At the LAK on r²SCAN geometries level, a Zn atom (neighbours O at 1.92, 1.95 and 2.00 Å; H at 1.64 Å; nearest metal Zn at 2.73 Å; 1.64 Å from the defect) at an O vacancy holding one H (charge 0; as H on metal; the missing O was bonded to 1 In and 3 Zn; nearest metals Zn at 1.8 Å, Zn at 2.3 Å, Zn at 2.3 Å, In at 3.1 Å and Zn at 3.6 Å) in amorphous In-Ga-Zn-O (In:Ga:Zn = 2:1:2) (remark: a learned potential made the glass; this form is never the stable one in HSE06) shows a net s spin on the atom (in its PAW sphere) of 0.006 electrons, a net p spin on the atom (in its PAW sphere) of 0.007 electrons and a net d spin on the atom (in its PAW sphere) of 0.006 electrons.
According to PBEsol ΔSCF on r²SCAN+rVV10 geometries, a C atom (in C5H7NiO2; bonded to O and 2 C; one of 2 alike) of the adsorbed product of the step O-H* + Ni(acac)2 → O-Ni(acac)* + Hacac on α-cristobalite SiO₂(101) surface with 4.9 single silanol groups per nm² (coverage 0.61 per nm²) (remark: its lab check passed, but had no case like this; the product may have lower forms) has a core-level C 1s binding energy (from the vacuum level of the adsorbate-free surface, calibrated to one measured line) of 292.50 eV.
At the HSE06 ΔSCF on r²SCAN+rVV10 geometries level, a C atom (bonded to 3 H and C; one of 4 alike) of intact adsorbed Hf(NEtMe)4 on Si(100)-(2×1), with one OH and one H on each dimer, and every OH on the same side of the row (coverage 0.42 per nm²) (remark: not checked against measurements; the surface is metastable, as it has a lower form; at best metastable, as a reacted form is lower) shows a core-level C 1s binding-energy shift (relative to C bonded to 3 H and C in gaseous Hf(NEtMe)4) of -0.64 eV.
At the r2SCAN level, wz-GaN:Li,Hf with 2.08% Li and 4.17% Hf as percentages of all cation sites (stress-free, one quasi-random Ga45Hf2LiN48 cell, uniform polarization reversal through the layered hexagonal structure) (remark: the same calculation in r2SCAN+rVV10 missed its lab check; real films switch at far lower fields) shows an intrinsic coercive field from the path's steepest slope (forward) of 34.1 MV/cm and an intrinsic coercive field from the path's steepest slope (backward) of 34.0 MV/cm.
At the LAK on r²SCAN geometries level, diamond (space group Fd-3m) doped with 0.781 at.% substitutional antimony on carbon sites (1.4×10²¹ atoms/cm³) (periodic array of neutral dopants, at the undoped r2SCAN lattice, no spin-orbit coupling) (remark: not checked against measurements) shows a shift on doping of the lowest level into which the conduction band edge splits of -0.186 eV, a spectral weight of the lowest level into which the conduction band edge splits of 52 %, a shift on doping of the second-lowest level into which the conduction band edge splits of -0.039 eV and a spectral weight of the second-lowest level into which the conduction band edge splits of 44 %.
According to r2SCAN, a complex of an Al atom occupying a Sn lattice site and a N atom occupying an O lattice site (AlSn–NO) in tetragonal rutile SnO₂ (charge +4, C1 symmetry, local vibrational mode: the 6th highest of 6 found about its light atoms, in a phonon gap) (remark: its lab check passed, but had no case like this; the defect has a further local mode, which wasn't calculated) has a harmonic wavenumber of 415 cm-1 and a harmonic wavenumber (¹⁵N in place of ¹⁴N at the defect's N) of 413 cm-1.
At the DD-PBE0 on HSE06 geometries level, a complex of a vacant Y site and interstitial H (Va_Y–Hᵢ) in C-type Y₂O₃ (charge -1, spin 1/2, on the Y site with 6 O at a mean 2.28 Å, about C1 symmetry, nucleus: Y with 6 O at 2.19 to 2.31 Å, 2.29 Å from the atom with the most spin) (remark: this charge is never the stable one; the isotropic part lacks core polarization) shows an isotropic ⁸⁹Y hyperfine coupling a of 7.68 MHz and an axial ⁸⁹Y hyperfine coupling b (A∥ = a + 2b) of 0.20 MHz.
According to CCSD(T)//ωB97X-D3(BJ), the gas-phase protolysis HfH3I + H2 → HfH4 + HI (remark: the same calculation in ωB97M-V missed its lab check on transition metals' reaction enthalpies) has a reaction enthalpy at 298 K of 197.2 kJ/mol.
At the r²SCAN + Landauer transport level, the O interstitial at the (011) twin boundary of MnP-type NiSi (1.51 solute atoms per nm²) (remark: this method missed its lab check on pure metals' clean boundaries; may not be converged) shows a specific resistance added to the clean boundary's of 0.59 fΩ m², a specific resistance of 2.43 fΩ m², a mean electron reflection probability of 57.8 % and a Landauer conductance per area of 0.2376 ×10¹⁵ S/m².
At the r2SCAN level, Hf-substituted α-Ga₂O₃ (R-3c) ([Hf] = 1.3×10²¹ cm⁻³, 3.12% of Ga sites) (periodic array of neutral dopants, at the undoped r2SCAN lattice, no spin-orbit coupling) (remark: not checked against measurements) shows a mean energy of the Hf d level in the conduction band (above the valence band edge) of 6.18 eV, a bottom of the Hf d level in the conduction band (above the valence band edge) of 6.06 eV, a top of the Hf d level in the conduction band (above the valence band edge) of 6.28 eV, a filling of the Hf d level in the conduction band of 0.0 % and a share on Hf of the Hf d level in the conduction band of 62 %.
According to HSE06, interstitial Au (Auᵢ) in rhombohedral LaAlO₃ (#167) (with the pure elements as reservoirs) (remark: a lower state may be missing; the guest may have taken a host atom's site; not converged with the cell's size; not checked against measurements) has a formation energy with Fermi level at valence band top (charge -1) of 14.45 eV.
At the LAK on r²SCAN geometries level, an O atom (bonded to 1 In, 2 Ga and 1 Zn; 3.86 Å from the defect) at interstitial H (charge -1; as H on metal; nearest metals Ga at 1.7 Å, Ga at 1.9 Å, Ga at 2.8 Å, Ga at 2.9 Å and In at 3.3 Å) in amorphous In-Ga-Zn-O (In:Ga:Zn = 3:2:1) (remark: such values missed their lab check; a learned potential made the glass; usually not the lowest form at this charge) shows a quadrupole coupling C_Q of ¹⁷O of -2.63 MHz.